When self-trapped holes (a peroxide at charge +2) in amorphous Ga-Zn oxide (Ga:Zn = 2:1) (charge +2, as a peroxide ion, with O bonded to Ga at 1.89 Å, Zn at 2.02 Å, Zn at 2.39 Å, and O bonded to Zn at 2.04 Å, Zn at 2.07 Å) is calculated with r²SCAN (remark: a learned potential made the glass; the holes would rather be in the valence band), the O–O bond distance is 1.494 Å, the largest harmonic vibrational wavenumber with only the defect atoms free to move is 873 cm⁻¹ and the average Bader charge of those O atoms is -0.71 e.